DFT results

vdW-DF-cx run on Ti4Mo4C3N (I4mm) finished: N(E) within ~0.4 eV of EF = 0.377 states/eV per atom